First-principles data

We ran r²SCAN+U on orthorhombic InMnO5Sr2 [Ima2, no. 46] (remark: the magnetic order is undecided) and found that its largest atomic moment is 3.23 μB, its magnetisation is 0.35 T and its lead of parallel spins over the best other order is 0.0 meV per magnetic atom.

We ran r2SCAN on monoclinic AlLi3S4Zn [P21, no. 4] and found that its formation energy is -1.35 eV per atom.